Simulation summary

Calculations on rhombohedral BiZnAsSe (R3m) with MVS yield a hole effective mass m$_{h}$* harmonically averaged over directions of 0.384 m0.

Calculations on tetragonal Zn$_{2}$NbZr$_{3}$ (P4/mmm) with DFT (PBEsol) yield an electron-phonon resistivity at 300 K of 40.9 μΩ-cm.